Within DFT (PBEsol), tetragonal Mg2CdZnS4 (space group P4mm, #99) (at p = 1.5 GPa) is found to have a volumetric change of -1.702 %.